Calculated properties

| Crystal | Symmetry | Functional | Atomic volume [Å³/atom] |
|---|---|---|---|
| CePt2GeSi | P4/nmm | r2SCAN meta-GGA | 18.4 |
| YWB4 | Pbam | r2SCAN meta-GGA | 10.6 |
| Na2LiZnCl5 | Cmc21 | r2SCAN meta-GGA | 21.7 |
| Sr2NiAu | Amm2 | r2SCAN meta-GGA | 27.7 |
| ordered Ta0.25Nb0.75Ir | Pmma | r2SCAN meta-GGA | 15.9 |
| Y3Au4In2 | Amm2 | r2SCAN meta-GGA | 22.3 |
| La6RuAu2 | P21/c | r2SCAN meta-GGA | 32.3 |
| HfZr2Ir2CuAl3 | Amm2 | r2SCAN meta-GGA | 16.9 |
| TaW2Se2S4 | P3m1 | r2SCAN+rVV10 | 20.0 |
| KCoTeO6 | P312 | r2SCAN+U | 14.6 |
| Y5Cu | P4/mmm | r2SCAN meta-GGA | 29.3 |
| Rb2CrTe3O12 | R-3m | r2SCAN meta-GGA | 14.1 |
| CaCoAs2O7 | P21/c | r2SCAN+U | 13.1 |
| Cs2Li2HfS4 | C2/m | r2SCAN meta-GGA | 24.2 |
| CaMn2(P2O7)2 | P1 | r2SCAN+U | 14.3 |
| Ca5Pd2 | C2/c | r2SCAN meta-GGA | 30.1 |